First-principles data

We ran scalar-relativistic MP2 on a single gas-phase pair of neutral Mo and Hg atoms (lowest electronic state found, relative to the separate atoms) (remark: not checked against measurements) and found that its pair potential V(r) at r = 0.8 Å is 727.7 eV, its pair potential V(r) at r = 0.9 Å is 440.4 eV, its pair potential V(r) at r = 1 Å is 273.7 eV, its pair potential V(r) at r = 1.1 Å is 174.5 eV, its pair potential V(r) at r = 1.2 Å is 113.8 eV and its pair potential V(r) at r = 1.3 Å is 75.74 eV.

When polar orthorhombic (Pca21) ZrO2 with Fe on 6.25% of the cation sites and compensating vacancies on 1.56% of the O sites (stress-free, one quasi-random Zr30Fe2O63 cell, lowest unconstrained path found for polarization reversal in 32 formula units) is calculated with DFT-LDA (remark: not checked against measurements), the polarization switching barrier is 29.1 meV per formula unit.

When interstitial H near the interface of SiO2 on the polar faces of GaN (3.9 Å into the amorphous SiO2 from interface 2, the N face, (000-1), of GaN against SiO2, bonded to 1 O at charge +1, bonded to 1 Ga at charge -1, Fermi level at the VBM of GaN, against H2 molecules) is calculated with HISS (remark: one site in one model; probably a metastable form; not checked against measurements), the defect formation energy E_f for q = 0 is 2.27 eV and the defect formation energy E_f for q = -1 is 3.95 eV.

When the elementary step AlHCl2* + * → AlHCl* + Cl* on Rh(111) is calculated with optB88-vdW//rev-vdW-DF2 (remark: the same calculation in rev-vdW-DF2 missed its lab check), the E_a from the adsorbed reactant is 0.20 eV and the E_TS relative to the gas-phase reactant is -2.59 eV.

When Na3Pt4Ge4 [I-43m] (r2SCAN structure) is calculated with r²SCAN + spin-orbit coupling + Boltzmann transport with a constant mean free path (remark: the same calculation in r2SCAN missed its lab check), the ordinary R_H at 295 K (low-field limit, negative if electron-like) is 0.266 ×10⁻¹⁰ m³/C.

When an O vacancy (charge +1; the missing O was bonded to 3 In and 1 Ga; nearest metals Ga at 1.8 Å, In at 2.4 Å, In at 2.4 Å, In at 2.5 Å and Ga at 3.6 Å) in a-InGaZnO (In:Ga:Zn = 2:1:2) is calculated with LAK on r²SCAN geometries (remark: not checked against measurements; a learned potential made the glass; this form is never the stable one in HSE06), the second-moment width √M_2 of the full In, Ga and H ESR hyperfine envelope is 97.7 mT, the standard deviation σ of the entire In, Ga and H hyperfine pattern in ESR after removing the nucleus with the largest contribution is 12.6 mT and the spin participation number divided by the number of atoms in the cell (N ≈ 160) is 0.037.

When the reaction TaH(Cp)* → Ta(Cp)* + H* on Si-terminated TaSi2(10-12) is calculated with optB88-vdW//rev-vdW-DF2 (remark: this method puts whole depositions too far uphill), the energy of reaction with all species adsorbed separately is 0.12 eV.

When a Si atom (bonded to 4 O) of gaseous tris(tert-butoxy)(hydroxy)silane (Si(OH)(OtBu)3) (isolated molecule) is calculated with RPBE ΔSCF on r²SCAN+rVV10 geometries, the vacuum-referenced Si 2p3/2 core-level binding energy calibrated against one experimental peak is 107.28 eV and the shift in Si 2p3/2 core ionisation energy relative to silicon attached to 4 H in SiH4 gas is 0.18 eV.

When splitting of CCC(C)O* into co-products CCO* and C2* on the (110) face of molybdenum is calculated with RPBE//rev-vdW-DF2 (remark: not checked against measurements), the energy of reaction with all species adsorbed separately is -1.02 eV.

We ran r²SCAN+rVV10 on SiF4 adsorbate on a clean amorphous InGaZnO4 substrate (coverage 0.86 per nm², intact) (remark: one small patch, and a learned potential made the glass) and found that its closest bonding distance of adsorbate F to surface In is 2.30 angstrom, its closest bonding distance of adsorbate F to surface Ga is 2.10 angstrom, its closest bonding distance of adsorbate F to surface Zn is 1.99 angstrom, its closest bonding distance of adsorbate Si to surface O is 1.76 angstrom and its largest change in silicon-fluorine bond length on adsorption is 0.183 angstrom.

We ran r²SCAN+rVV10 on the band of the twist of SiH2 bonded to I and O (mixed with the rock of SiH2 bonded to I and O; one mode per cell) at the reacting site before the step O-SiH2I* + H2O → O-SiH2(OH)* + HI (earlier: SiH2I2 binds at O-H and loses I as HI) on (101)-oriented alpha-cristobalite SiO2 with 4.9 Q3 Si-OH surface sites per nm² (1.6 nm² cell) (remark: such values missed their lab check in r2SCAN+rVV10) and found that its ω_harm is 735 cm^-1 and its harmonic wavenumber with deuterium substituted for hydrogen is 546 cm^-1.

When the reaction cyclo[C(CH2CH3)(O)CCCHCH]* + O* → cyclo[C(CH2CH3)(O)CCCCH]* + OH* on Ru(10-15) is calculated with RPBE//rev-vdW-DF2, the transition-state energy relative to the separately adsorbed reactants is 1.84 eV.

When the Y-Cd compound YCd3 [No. 225] (r2SCAN structure) is calculated with r²SCAN + Boltzmann transport with a constant mean free path (remark: not checked against measurements), the relative resistivity change in a transverse magnetic field (orbital effect, averaged over three axes, B times mean free path of 100 T nm) is 0.33 %, the relative resistivity change in a transverse magnetic field (orbital effect, averaged over three axes, B times mean free path of 1000 T nm) is 12 %, the orbital magnetoresistance with field parallel to current (average of three axes, B times mean free path = 100 T nm) is 0.37 % and the orbital magnetoresistance with field parallel to current (average of three axes, B times mean free path = 1000 T nm) is 12 %.

When a surface Al atom (bonded to 6 Ru and 3 Al, and to S of the adsorbate; level with the adsorbate-free surface's top heavy atom) beside intact adsorbed COS on bare RuAl(110) surface (coverage 1.00 per nm²) is calculated with r²SCAN ΔSCF on r²SCAN+rVV10 geometries (remark: its lab check passed, but had no case like this; its calibration, in a metal, may not carry over; at best metastable, as a reacted form is lower), the Al 2p3/2 core-electron binding energy (CEBE) from E_F on a scale anchored to one measured line is 72.15 eV.

We ran ωB97M-V/SMD//B3LYP-D4 on the second intermediate in the aqueous cleavage of the Si-O bond of SiF3-OSi(OH)3 (a cluster model of SiO2) by water (3 further explicit waters, in pure water, associative path; at this point: adduct) and found that its Si(central)–O(leaving) Wiberg index is 0.67, its charge of the central Si in Knizia's intrinsic atomic orbital scheme is 2.02 e and its intrinsic atomic orbital (IAO) charge of the departing oxygen is -1.03 e.

When polar orthorhombic (Pca21) Hf0.5Zr0.5O2 with In on 12.5% of the cation sites and compensating vacancies on 3.12% of the O sites (stress-free, one quasi-random Hf14Zr14In4O62 cell, uniform polarization reversal through the tetragonal structure) is calculated with r²SCAN+rVV10 (remark: not checked against measurements; the tetragonal structure is distorted), the polarization switching barrier is 30.1 meV per formula unit, the ΔE between final and initial polarization states, E_final − E_initial, with dopants kept on their original sites is 9.1 meV per formula unit and the half the switched polarization along c is 42.4 μC cm⁻².